Calculated properties

- interstitial O at the interfaces of SiO$_{2}$ on both polar surfaces of GaN, 0.2 Å into the GaN from interface 1, the Ga face, (0001), of GaN against SiO2, bonded to 2 Ga + 1 N at charge +2, bonded to 3 Ga at charge -2: HISS (remark: one site in one model; one charge is only metastable; the same calculation in HSE06 missed its lab check) +2/+1 trap level above the GaN valence band edge -0.17 eV